r2SCAN+rVV10 run on tellurobismuthite (Bi2Te3), neutral missing Bi atom, Bi-rich finished: formation energy = 2.24 eV
r2SCAN+rVV10 with HSE06 band edges run on K2LiInAs2 (Cmce, orthorhombic), In antisite on the Li site, in the growth that favours it most (remark: further charges may be stable) finished: formation energy with Fermi level at valence band top (charge +2) = -0.68 eV, formation energy with Fermi level at valence band top (charge +1) = 0.46 eV, formation energy with Fermi level at valence band top (charge 0) = 1.78 eV
r²SCAN run on Ba3Sc4O9 (R-3m, rhombohedral) finished: nearest neighbours (Sc–O) = 2.06 Å, nearest neighbours (Ba–O) = 2.68 Å
r2SCAN with HSE06 band edges run on MgBeSn2P4 (I-4), Be vacancy, in the growth that favours it most finished: formation energy with Fermi level in mid gap = 2.01 eV